First-principles data

Task: estimate the DFT-PBEsol result for a (100)-oriented GaZnAu<sub>2</sub>Sr surface (I-4m2) (10.7 Å thick film).
Answer: surface energy 0.96 J/m²